At the r2SCAN meta-GGA level, Ge3Si2C in No. 8 (P = 3 GPa) shows a volume of 17 Å³/atom.